First-principles data

We ran DFT (r2SCAN) on Ag₂AlF₅ (Immm) and found that its G is 23.1 GPa, its Young's modulus is 62.8 GPa, its Poisson's ratio σ is 0.36, its density ρ is 5.43 g/cc, its bulk modulus (K) is 69.8 GPa and its elastic anisotropy index Aᵁ is 1.8. We ran DFT (r2SCAN) on BaCuSn3 (I4mm) and found that its Vzz(Ba) is 1.38 ×10²¹ V/m², its electric field gradient asymmetry η at the barium nucleus is 0.00, its magnitude of CQ(Ba) is 7.85 MHz, its max. NQR freq. (Ba) is 3.93 MHz, its Vzz(Cu) is -0.74 ×10²¹ V/m² and its electric field gradient asymmetry η at the copper nucleus is 0.00.